Calculated properties

| Formula | Space group | Theory | Remark | Total magnetic moment per atom [μB/atom] |
|---|---|---|---|---|
| AgZn2GaTe4 | P-42m, tetragonal | r²SCAN+rVV10 | - | 0.0 |
| AuZnGe | F-43m, cubic | r²SCAN | - | 0.0 |
| CsCaI3 | Cmcm | r²SCAN+rVV10 | - | 0.0 |
| Cs2SnBiAs | C2/m, monoclinic | r²SCAN | - | 0.0 |
| Zn3BeS4 | Pm, monoclinic | r²SCAN | - | 0.0 |
| SnGeI4 | P2/c, monoclinic | rev-vdW-DF2 | - | 0.0 |
| BaCu2Al | R-3m | r²SCAN | - | 0.0 |
| LaPdAl3 | I4mm, tetragonal | r²SCAN | - | 0.0 |
| Ca3Cd2 | P4/mbm, tetragonal | GGA-PBE | - | 0.0 |
| MgZn2-type Na2Ba | - | r²SCAN | - | 0.0 |
| Na3BO3 | P21/c, monoclinic | r²SCAN | - | 0.0 |
| NaInTe2 | R-3m, rhombohedral | r²SCAN+rVV10 | - | 0.0 |
| BaMg3In2 | P6/mmm, hexagonal | GGA-PBEsol | - | 0.0 |
| CsCuI4 | Cm, monoclinic | r²SCAN+rVV10 | - | 0.0 |
| LiZn2BO4 | Pnma, orthorhombic | r²SCAN | - | 0.0 |
| RaPH | P4/nmm, tetragonal | r²SCAN | - | 0.0 |
| TcP | P-6m2, hexagonal | r²SCAN | - | 0.0 |
| NH4In2I3 | Cmm2, orthorhombic | r²SCAN+rVV10 | - | 0.0 |
| PbHgBr4 | C2/m, monoclinic | rev-vdW-DF2 | - | 0.0 |
| LiSrAuSnP | P4/nmm | r²SCAN | - | 0.0 |
| ThNF | P-3m1, trigonal | r²SCAN+D4 | - | 0.0 |
| LaMgSbO | P4/nmm | r²SCAN | - | 0.0 |
| LiMgVO4 | Imma, orthorhombic | r²SCAN | - | 0.0 |
| Nd2Os3B5 | C2, monoclinic | r²SCAN | 4f moments left out | 0.0 |
| LiSn | I41/amd | r²SCAN+rVV10 | - | 0.0 |
| La5Pb3C | P63/mcm, hexagonal | GGA-PBEsol | - | 0.0 |
| Rb2SnBr4 | P4/mmm, tetragonal | r²SCAN+rVV10 | - | 0.0 |
| Ba4GeNI | I4mm | r²SCAN | - | 0.0 |
| In3AlSe6 | Pm, monoclinic | r²SCAN+rVV10 | - | 0.0 |
| Ir2Ga3 | P-3m1, trigonal | r²SCAN+rVV10 | - | 0.0 |
| Ho2Mg | Cmcm, orthorhombic | r²SCAN | 4f moments left out | 0.0 |
| Y9Ru2Cu4 | P-1, triclinic | r²SCAN | - | 0.0 |